Simulation summary

formula, system, functional, remark, result
single gas-phase pair of neutral W atoms, "lowest potential curve found, separated-atom asymptote set to zero", scalar-relativistic ωB97M-V, not checked against measurements, pair interaction energy at an interatomic distance of 1 Å 263.0 eV
PhSH adsorbed on bare Ru(0001), "coverage 0.99 per nm², intact", r2SCAN+rVV10, "at best metastable, as a reacted form is lower in r2SCAN+rVV10", d_min(C_ads-Ru_surf) 2.12 Å; d_min(S_ads-Ru_surf) 2.35 Å; largest change in C-C bond length on adsorption 0.057 Å; maximum adsorption-induced S–H bond length change 0.038 Å; maximum adsorption-induced S–C bond length change 0.027 Å
bare amorphous InGaZnO4, "surface Zn atom (bonded to 3 O, and to Br of the adsorbate; 1.5 Å below the adsorbate-free surface's top heavy atom; one of 2 alike) beside reacted HBr (split into Br (on Zn) and H (on O)), coverage 0.86 per nm²", r2SCAN ΔSCF on r2SCAN+rVV10 geometries, "its lab check passed, but had no case like this; one small patch, and a learned potential made the glass; other products may be lower", "binding energy offset of the zinc 2p3/2 photoemission peak from the substrate's own peak 0.32 eV; Zn 2p3/2 core-level shift excluding final-state screening, relative to the same line of the substrate 0.23 eV; final-state (screening) contribution to the Zn 2p3/2 binding energy shift from the substrate line 0.09 eV"
a-In-Ga-O (cation ratio In:Ga = 1:1), "O atom (bonded to 1 In and 2 Ga; 3.76 Å from the defect) at an O vacancy (charge +2; the missing O was bonded to 3 In and 1 Ga; nearest metals In at 2.2 Å, Ga at 2.3 Å, In at 2.5 Å, In at 2.6 Å and Ga at 3.8 Å)", r2SCAN, "not checked against measurements; a learned potential made the glass; without the cell's charged background, about 0.2 eV higher per unit of positive charge; with the core hole its sign may differ", "initial-state O 1s core-level shift (CLS) from the mean O binding energy in the defect-free film 0.36 eV; O 1s binding energy shift in the initial-state approximation, relative to the same atom without the defect 0.70 eV"
amorphous Al2O3 layer on a bixbyite-structured In2O3(001) substrate, "O vacancy (charge +2; 1.2 Å into the amorphous Al2O3 from the interface; nearest its centre are O at 1.6 Å, Al at 2.1 Å and In at 2.5 Å) in a stack", PBEsol on HSE06 geometries, atoms' shifts narrowly missed their lab check; one small model of the interface, initial-state shift in the 1s binding energy of one oxygen atom caused by the defect centered 1.6 Å away 0.91 eV; initial-state shift in the 2p binding energy of one aluminum atom caused by the defect centered 2.1 Å away 0.99 eV; initial-state shift in the 3d binding energy of one indium atom caused by the defect centered 2.5 Å away 0.94 eV; initial-state shift in the 1s binding energy of one oxygen atom caused by the defect centered 2.5 Å away 0.75 eV; initial-state shift in the 2p binding energy of one aluminum atom caused by the defect centered 2.7 Å away 0.74 eV; defect-induced initial-state O 1s binding-energy shift averaged over 2 atoms 2.9 Å from the defect center 1.07 eV
amorphous oxide with a metal composition of In:Ga:Zn = 4:2:3, "O atom (neighbours Zn at 1.89 Å (which has 4 O), Zn at 1.94 Å (4 O), In at 2.02 Å (6 O); 3.25 Å from the defect) at an O vacancy holding one H (charge -1; as H on metal; the missing O was bonded to 2 In and 1 Ga; nearest metals Ga at 1.7 Å, In at 2.1 Å, Zn at 2.7 Å, In at 3.4 Å and Zn at 3.5 Å)", r2SCAN, "not checked against measurements; a learned potential made the glass; it may ionize in a larger cell; metals trap two of the electrons, and in HSE06 such forms are almost never as stable as charge +1; includes a lasting rearrangement of the glass; without the cell's charged background, about 0.2 eV higher per unit of positive charge; with the core hole its sign may differ", "initial-state O 1s core-level shift (CLS) from the mean O binding energy in the defect-free film -1.23 eV; O 1s binding energy shift in the initial-state approximation, relative to the same atom without the defect -0.89 eV"
a free-standing (101) film of 12 cation layers cut from polar orthorhombic (Pca21) HfO2, "polar axis c, with 1 × (OH⁻ added on the positive face and H⁺ added on the negative face) per 36 Å² cell", r2SCAN on r2SCAN+rVV10 geometries, not checked against measurements; sensitive to the arrangement of H, E_vac(P+ face) − E_vac(P− face) 0.40 eV
bare TiN(100), "reaction MoF6 → MoF6* (between the inhibitors) at a full inhibitor layer of aniline (bound by aniline → C6H6N* + ½ H2; 4.5 per nm²), less one molecule per cell,, 1.78 nm² cell, gas at 10 Pa", transition-state theory on rev-vdW-DF2//r2SCAN+rVV10, "not checked against measurements; from a constrained structure, not a true saddle; the adsorbed precursor is ionized, so this holds only at about one per cell; the top may be a constrained point on the way into the layer; with estimated vibrations", log10(k/s⁻¹) from the adsorbed state at 400 °C 11.3
one Bi atom on free-standing graphene with a divacancy whose 4 rim atoms are each terminated by one H, -, RPBE on r2SCAN+rVV10 geometries, not checked against measurements, through-plane migration barrier across the sheet from the landing site 3.68 eV
the gas-phase dissociative electron attachment e⁻ + Ir(thd)(CO)2 → Ir(thd)(CO)⁻ + CO, "thd: 2,2,6,6-tetramethyl-3,5-heptanedionato", ωB97M-V//ωB97X-D3(BJ), not checked against measurements, thermochemical threshold Eth(0 K) 1.19 eV
Si dangling bond (backed by two Ge and one Si) with added SH near the interface of HfO2/SiO2 on Si0.75Ge0.25(001) strained to Si, "in Si0.75Ge0.25, 0.6 Å from interface 4 (lower (001) face of Si0.75Ge0.25, against SiO2)", HISS, one site in one model; shallow levels aren't counted; a lower structure may be missing, "q (E_VBM ≤ EF ≤ E_CBM, Si0.75Ge0.25) 0.00 e"
sinoite (disilicon dinitride oxide), copper interstitial (Cu_i), r2SCAN with HSE06 band edges, a lower state may be missing; the carriers may be the host's own; a further charge may be stable, lowest thermodynamically stable charge state -1 e